Simulation summary

Crystal; Symmetry; System; Theory; Remark; Result
cubic Ir; Fm3̄m; randomly distributed substitutional F on Ir sites, 12.0 defects per 100 lattice sites; r2SCAN on PBEsol geometries; the lattice partly rebuilt itself on relaxing; density of states at the Fermi level 0.85 states/(eV atom)
Mg at the Σ3(111)[11̄0] coherent twin boundary in fcc Rh; -; taking the place of rhodium atoms, 5.33 solute atoms per square nanometre; r2SCAN + Landauer transport; "this method missed its lab check on pure metals' clean boundaries; may not be converged"; "specific resistance added to the clean boundary's 0.362 fΩ m²; specific resistance 0.436 fΩ m²; mean electron reflection probability 49.1 %; Landauer conductance per area 1.127 ×10¹⁵ S/m²"
gas-phase reaction InF₃ + HBr → InBrF₂ + HF; -; -; ωB97M-V//ωB97X-D3(BJ); -; "reaction enthalpy at 298 K -79.2 kJ/mol; Gibbs energy of reaction at 100 °C and 1 bar -80.5 kJ/mol; Gibbs energy of reaction at 200 °C and 1 bar -80.7 kJ/mol; Gibbs energy of reaction at 300 °C and 1 bar -80.9 kJ/mol; Gibbs energy of reaction at 400 °C and 1 bar -81.2 kJ/mol"
aqueous conversion of [AsO(C6H4O2)]⁻ (trigonal pyramidal, singlet, ligand bound by 2 phenolic O) to [AsO(C6H5O2)(OH)]⁻ (trigonal pyramidal, singlet, ligand bound by 1 phenolic O, protonated at phenolic O); -; "balanced by liquid water; ligand, in any protonation state: catecholate"; ωB97M-V/SMD//B3LYP-D4 with 12 explicit outer waters and a learned potential's vibrations; "not checked against measurements; unsure by about 10 kJ/mol"; standard Gibbs energy change at 25 °C 19.0 kJ/mol
α-cristobalite SiO2(101) with 4.9 single silanols per nm²; -; "band of the rock of CH3 bonded to C (mixed with the twist of CH2 bonded to C and Zn; the higher in wavenumber of 2 such; one mode per cell) at the reacting site after the step O-SiMe3* + ZnEt2 → O-ZnEt* + SiMe3Et (earlier: SiMe3(NMe2) binds at O-H and loses NMe2 as HNMe2), 1.6 nm² cell"; DFT (PBEsol); "not checked against measurements; the product may have lower forms; rough, from few k-points"; infrared intensity (per cell, summed over both in-plane directions) 6.9 km/mol
amorphous In-Ga oxide (In:Ga = 1:2); -; O atom (bonded to 1 In and 2 Ga at 1.87 to 2.05 Å), defect-free, quenched sample 7; r2SCAN meta-GGA; "such values missed their lab check; a learned potential made the glass"; "quadrupole coupling C_Q of ¹⁷O 4.78 MHz; field-gradient asymmetry η 0.55"
4H-SiC; P6₃mc; complex of a scandium-for-silicon substitution and a scandium-for-silicon substitution, 4H polytype, charge -1, spin 1/2, on the quasi-cubic site of Si and the quasi-cubic site of Si, about C1 symmetry, nucleus: Sc with 4 C at 2.09 to 2.14 Å, part of the defect, 2.09 Å from the atom with the most spin; r2SCAN on HSE06 geometries; not checked against measurements; quadrupole coupling eQVzz/h of ⁴⁵Sc -11.8 MHz
α-Al₂O₃; -; complex of a calcium-for-aluminum substitution and copper in an interstitial position, charge +2, spin 1, about C1 symmetry, nucleus: Al with 6 O at 1.80 to 1.99 Å and 1 Cu at 2.27 Å, 2.27 Å from the atom with the most spin; r2SCAN on HSE06 geometries; -; "quadrupole coupling eQVzz/h of ²⁷Al -1.15 MHz; net spin on the atom (in its Voronoi cell) -0.005 electrons"